formula	case	method	remark	result
SiI3OCH(CH2N(CH3)2)(CH3)* → SiI2OCH(CH2N(CH3)2)(CH3)* + I* over NiSi(010), Ni/Si termination, axes b < a < c	-	r2SCAN+rVV10//rev-vdW-DF2	the same calculation in rev-vdW-DF2 missed its lab check; the surface itself rearranges; it probably has a faster way to split	activation barrier from the adsorbed reactant 0.31 eV
single Mo impurity atom in glassy SiOₓ with x = 1.75	in charge state +1, EF = (E_VBM + E_CBM)/2, averaged over the most favourable site per cell	DD-PBE0 on r2SCAN geometries	not checked against measurements; the glass is a bond-switching model	solution energy (against a free Mo atom) -0.78 eV
amorphous InZnO_x (In/Zn = 5/1)	O atom (neighbours In at 2.06 Å (which has 6 O), In at 2.09 Å (5 O), In at 2.11 Å (6 O); 2.67 Å from the defect) at an O vacancy with one H 3.7 Å away (charge -1; as H on metal; the missing O was bonded to 3 In; the metals nearest to the vacant site are In at 1.9 Å, In at 2.0 Å, In at 2.4 Å, In at 2.7 Å and Zn at 4.0 Å)	HSE06 ΔSCF on r2SCAN geometries	not checked against measurements; a learned potential made the glass; the structure isn't a minimum in HSE06; it may ionize in a larger cell; metals trap two of the electrons, and in HSE06 such forms are almost never as stable as charge +1; without the cell's charged background, about 0.2 eV higher per unit of positive charge	core-level O 1s binding-energy shift (relative to its element's mean in the defect-free film) -1.00 eV
In vacancy near the pseudomorphic In0.5Ga0.5As/InP(001) interface	depth in InP = 0.8 Å relative to interface 1, first-shell neighbours 2×As, 2×P	r2SCAN meta-GGA	one site in one model; one charge is only metastable; the defect moves or rebonds away from this site; a broken-symmetry spin state; the same calculation in HSE06 missed its lab check	transition level above valence band of In0.5Ga0.5As (0/-1) 0.22 eV
a bilayer of SnSSe (S-Sn-Se from the bottom) on HfSe2 sliding from AbC AcB to AbC BaC stacking	sites lettered from the bottom, anions in capitals, strained to a common lattice	DFT-LDA	not checked against measurements; rough, as the gap is nearly or fully closed; the LDA lacks long-range dispersion	interlayer binding energy (in AbC AcB stacking) 11.97 meV/Å²
Si–Si scission by aqueous NH4⁺/HF2⁻ in SiH(SiH3)(OH)-SiH3 (Si cluster model)	3 extra explicit H2O, [preassociated etchant] = 1 M, associative mechanism	ωB97M-V/SMD//B3LYP-D4	this method missed its lab check	electronic energy of the reactant complex relative to the separated reactants -33.4 kJ/mol; electronic energy of the first transition state relative to the separated reactants (Si-F forms and 2 H transfers) 0.3 kJ/mol; electronic energy of the intermediate relative to the separated reactants (adduct) -21.2 kJ/mol; electronic energy of the second transition state relative to the separated reactants (Si-Si breaks and 3 H transfers) 23.0 kJ/mol; electronic energy of the product complex relative to the separated reactants -160.8 kJ/mol
β-Si3N4(0001) surface terminated with 6.0 NH2 and 6.0 NH per nm²	band of the Si-N stretch of NH2 bonded to Si (mixed with the Si-N stretch of NH2 bonded to Hf and Si; 2 modes per cell) at the reacting site before the step N-HfCl2(NH2)* + NH3 → N-HfCl(NH2)2* + HCl (earlier: HfCl4 binds at N-H and loses Cl as HCl, then NH3 replaces the grafted group's Cl with NH2, releasing HCl), in-plane cell area of 1.5 nm²	r2SCAN+rVV10	not checked against measurements; less sure, as it couples to atoms that were held	infrared intensity (per cell, field normal to the surface) 53 km/mol
amorphous InZnO_x (In/Zn = 1/3)	O atom (bonded to 1 In and 3 Zn; 3.39 Å from the defect) at an O vacancy (charge 0; the missing O was bonded to 1 In and 3 Zn; nearest metals Zn at 1.6 Å, Zn at 1.8 Å, Zn at 1.8 Å, In at 2.6 Å and Zn at 3.1 Å)	LAK on r2SCAN geometries	such values missed their lab check; a learned potential made the glass	quadrupole coupling C_Q of ¹⁷O -3.51 MHz